Calculated properties

Compound; Symmetry; Case; Method; Result; measured
thallium copper gold oxide (Tl2CuAuO2); F222, No. 22; (010) slab; r2SCAN+U; specific surface energy 0.23 J/m^2; -
Rb3LiBr4; Pmmn; -; r2SCAN+rVV10; "ρ 3.43 g/cm^3; E_hull (compound itself excluded from the hull) 14 meV per atom; atomization energy per atom 3.17 eV atom⁻¹"; -
rutile SnO2; P42/mnm; -; hybrid DFT (HSE06); calculated band gap 2.93 eV; band gap 3.6 eV (tetragonal)
scheelite-type YAsO4; I41/a, No. 88; -; hybrid DFT (HSE06); calculated direct band gap 6.14 eV; -
Rb2ZnSnTe4; C2/c; -; hybrid DFT (HSE06); calculated band gap 1.36 eV; -
Hf-Pd-Ag compound HfPd2Ag3; P4/mmm, No. 123; -; DFT (r2SCAN); average volume per atom 16.8 Å³ per atom; -
zirconium molybdenum oxide (ZrMo2O8); C2/m, No. 12; -; r2SCAN+rVV10; "r2SCAN phonon thermal conductivity in the a direction at 300 K from Boltzmann transport theory 2.08 W m⁻¹ K⁻¹; r2SCAN lattice thermal conductivity κL in the b direction at 300 K from the phonon Boltzmann equation 2.76 W m⁻¹ K⁻¹; r2SCAN BTE lattice thermal conductivity along c at 300 K 1.52 W m⁻¹ K⁻¹; phonon mean free path at 50% cumulative lattice thermal conductivity at 300 K (BTE, r2SCAN) 7.8 nm; Tr(κL)/3 of the isotopically pure material at 300 K (BTE, r2SCAN functional) 2.13 W m⁻¹ K⁻¹; Γ_4ph/Γ_total of heat-carrying phonons at 300 K (r2SCAN, BTE) 24.0 %"; -
protactinium tin germanide (PaSn2Ge); P4/mmm, No. 123; -; r2SCAN, intrinsic part, bands filled at 300 K; "r2SCAN SHC -393 ħ/e S/cm; r²SCAN intrinsic SHC for a spin current polarized along its flow direction 86 ħ/e S/cm"; -
sodium silver gold sulfide (Na3Ag2AuS3); Cmcm, No. 63; -; r2SCANh; calculated band gap 2.60 eV; -
YCF; C2/m, No. 12; -; DFT (r2SCAN); net spin moment 0.00 μ_B/atom; -
sodium thallium oxide (NaTlO2); R-3m, No. 166; temperature: 600, bands: hse06, doping: 21; Boltzmann transport at a constant relaxation time (r2SCAN's bands fitted to HSE06's, with spin-orbit coupling); "peak thermoelectric power factor (PF) for electrons at 600 K with a constant relaxation time of 10 fs 5.9 μW/(cm K²); doping-optimised n-type power factor along the most favourable axis at 600 K for a 10 fs scattering time 6.3 μW/(cm K²); n-type PF_best/PF_worst at 600 K and the optimal doping for the best axis 1.2; thermoelectric power for 10²¹ holes/cm³ at 600 K assuming a constant relaxation time 269 μV K⁻¹; conductivity effective mass m*c at 600 K for a hole concentration of 10²¹ cm⁻³ 3.15 m_0; Nv*K* (p = 10²¹ cm⁻³, T = 600 K) 4.5"; -
rocksalt TmS; -; -; r2SCAN+rVV10; "smallest principal value of ħω_p 7.37 eV; second-largest principal plasma energy ħω_p as a fraction of the largest 1; solar absorptance of a flat surface 17 %; visible light transmittance of a film 10 nm thick 73 %; −ε′/ε″ (1064 nm) 7.29; reflectance at 1064 nm 96 %"; -
magnesium selenide (MgSe); P63/mmc, No. 194; -; r2SCAN+rVV10; "ρ 4.22 g/cm^3; E_hull (compound itself excluded from the hull) -716 meV per atom; atomization energy per atom 3.73 eV atom⁻¹"; "MgSe (phase not stated): cohesive energy 662 kJ/mol (heats of formation); MgSe (rock salt, Fm-3m): density 4.2 g/cm³"
gadolinium titanium oxide (Gd4Ti3O12); P-1, No. 2; -; DFT (r2SCAN); average volume per atom 11.5 Å³ per atom; -
La2O2Te; P-3m1, No. 164; -; DFT (r2SCAN); static εr 16.7; -
Al2WN4; R-3; -; DFT (r2SCAN); "modulus of rigidity (G) 63 GPa; modulus of elasticity 170 GPa"; -
MoAs2Te2; P63/mmc; -; hybrid DFT (HSE06); calculated band gap 1.08 eV; -
zirconium aluminum carbide (Zr6Al5C9); P63/mmc, No. 194; -; r2SCAN+rVV10, for the best-conducting or the mean polarisation; lowest plasmon energy (best-conducting or mean polarization) 1.16 eV; -
cesium mercury antimonide (CsHgSb); C2/m, No. 12; -; hybrid DFT (HSE06); calculated band gap 0.85 eV; -
Mg3VO4; P2/c; -; Boltzmann equation in r2SCAN+U; mean relative phonon linewidth at 300 K (BTE, r2SCAN+U) 0.66 %; -
Fe-Pd compound Fe3Pd2; I4/mmm, No. 139; -; G0W0 from PBEsol; "electron inelastic mean free path at 5 eV (G0W0 on top of PBEsol) 1.3 nm; ratio of majority-spin to minority-spin electron inelastic mean free paths at 2 eV (G0W0 on PBEsol) 32.1"; -
Cs2LuGaO4; P1; -; DFT (r2SCAN); net spin moment 0.00 μ_B/atom; -
NaIO3; Pnma; temperature: 300; DFT (r2SCAN); r2SCAN BTE lattice thermal conductivity along c at 300 K 1.52 W m⁻¹ K⁻¹; -
Sc(OCN)(OH)2; Ima2, No. 46; -; hybrid DFT (HSE06); "ε∞ 2.42; lowest optical phonon frequency at Γ -417 cm-1; highest zone-centre vibrational frequency including the LO shift 3896 cm-1"; -
KCuO2; Pmmm; -; r2SCAN+U; ρ 3.98 g/cm^3; -
calcium thorium carbide (CaTh3C6); R3c, No. 161; -; DFT (r2SCAN); average volume per atom 16.0 Å³ per atom; -
Rb-K-Na-Bi compound RbK2Na9Bi4; P4/mmm, No. 123; -; r2SCAN+rVV10, quasi-harmonic to first order; "average linear CTE at 300 K (r2SCAN) 41.9 10⁻⁶/K; r2SCAN-calculated mean Grüneisen constant at 300 K 1.79; (∂P/∂T)_V at 300 K (r2SCAN) 2.43 MPa/K"; -
Pb3La2Sn3S12; Pmc21; -; hybrid DFT (HSE06); "calculated direct band gap 1.36 eV; calculated band gap with SOC 1.31 eV"; -
Ti3MoN4; Pm-3m; -; DFT (r2SCAN); net spin moment 0.00 μ_B/atom; -
Hf(SeO3)2; P-3, No. 147; -; r2SCAN+rVV10; average volume per atom 14.9 Å³ per atom; -
lead tantalum oxide (PbTa2O6); Pm, No. 6; (10-2) slab; DFT (r2SCAN); specific surface energy 0.98 J/m^2; -
Tl6Ti2O6S; P21/m, No. 11; -; r2SCAN+rVV10; net spin moment 0.00 μ_B/atom; -